Calculated properties

[hybrid DFT (HSE06)] near-interface V_O for SiO2 on polar 4H-SiC faces, model 3, 4.4 Å into the amorphous SiO2 from interface 2, the C face, (000-1), of 4H-SiC against SiO2, at a site bonded to 2 Si (remark: one site in one model; this method missed its lab check): effective correlation energy U for defect charge q = +1 = -2.05 eV